formula	symmetry	theory	result
HfTi2Te	Pnma	r2SCAN	volume 19.6 Å³/atom
Ag2BeSiSe4	I-4	GW (G0W0 from r²SCAN)	theoretical least direct gap 2.66 eV; quasiparticle weight at valence top 0.78; quasiparticle weight at conduction bottom 0.80; theoretical band gap with spin-orbit coupling 2.62 eV; theoretical least direct gap with spin-orbit coupling 2.62 eV
MnCuP	Pnma	r2SCAN	nearest neighbours (Cu–P) 2.33 Å; nearest neighbours (Mn–P) 2.44 Å
VRh2	Pnma	r2SCAN	mean interband ε2 from 800 to 2500 nm 49
C2H7N3O3	Pna2_1	r²SCAN+rVV10	bulk over shear modulus 2.24; longitudinal sound speed 5.00 km/s; transverse sound speed 2.64 km/s; mean sound speed 2.95 km/s; Debye temperature 440 K; minimum lattice thermal conductivity 1.4 W/(m K)
half-Heusler MnPtSb	-	r2SCAN	plasma frequency 5.31 eV; rms Fermi velocity 8.43 ×10⁵ m/s; resistivity times mean free path 15.2 ×10⁻¹⁶ Ω m²; spin polarisation of current 76 %
RbBiTe2	R-3m	r²SCAN+rVV10	electron mass (in the ab plane) 0.13 m_e; electron mass (along c) 1.4 m_e
C13H10BrNO2	P-1	r²SCAN+rVV10	distance to the next valence band 0.22 eV